Computed values

- bulk ZnTe (F-43m) in which As substitutes for 6.25% of the Te (N_As = 1.1×10²¹ cm⁻³), periodic array of neutral dopants, at the undoped r2SCAN+rVV10 lattice, no spin-orbit coupling: HSE06 on r2SCAN geometries (remark: not checked against measurements) dopant-induced VB edge shift (host-core reference) 0.132 eV, spectral weight retained by the valence band edge 97 %, percentage contribution of arsenic to the valence band maximum (VBM) 6.5 %, change in CBM energy due to doping, with the host atom cores as reference 0.004 eV, conduction-band-edge spectral weight after doping 99 %, As contribution to the conduction band minimum 3.5 %
- γ-InSe (R3m) with Br on 6.25% of the Se sites (1.1×10²¹ cm⁻³), bulk layered crystal, periodic array of neutral dopants, site beside 3 In (in its layer's upper half, along z), at the undoped r2SCAN+rVV10 lattice, site symmetry 3m, no spin-orbit coupling: r2SCAN on r2SCAN+rVV10 geometries (remark: not checked against measurements; another form is close in energy, and other methods may prefer it; its carriers are neither clearly free nor bound) dopant-induced VB edge shift (host-core reference) -0.108 eV, spectral weight retained by the valence band edge 96 %, percentage contribution of bromine to the valence band maximum (VBM) 1.9 %, difference in valence band edge energy between spin channels (minority minus majority) 0.021 eV
- As-doped γ-InSe (space group R3m), 2% As on the Se sublattice, 3.4×10²⁰ cm⁻³, bulk layered crystal, periodic array of neutral dopants, site beside 3 In (in its layer's lower half, along z), at the undoped r2SCAN+rVV10 lattice, site symmetry 3m, no spin-orbit coupling: TASK on r2SCAN+rVV10 geometries (remark: not checked against measurements; another form is close in energy, and other methods may prefer it) dopant-induced VB edge shift (host-core reference) 0.107 eV, spectral weight retained by the valence band edge 90 %, percentage contribution of arsenic to the valence band maximum (VBM) 7.0 %, change in CBM energy due to doping, with the host atom cores as reference 0.037 eV, conduction-band-edge spectral weight after doping 99 %, As contribution to the conduction band minimum 0.8 %
- Ga-site-doped GaSb (F-43m) with 2.7×10²⁰ Be atoms per cm³ (1.56% of that sublattice), periodic array of neutral dopants, at the undoped r2SCAN+rVV10 lattice, no spin-orbit coupling: TASK on r2SCAN geometries (remark: not checked against measurements) dopant-induced VB edge shift (host-core reference) 0.024 eV, spectral weight retained by the valence band edge 99 %, percentage contribution of beryllium to the valence band maximum (VBM) 0.2 %, change in CBM energy due to doping, with the host atom cores as reference 0.027 eV, conduction-band-edge spectral weight after doping 98 %, Be contribution to the conduction band minimum 0.2 %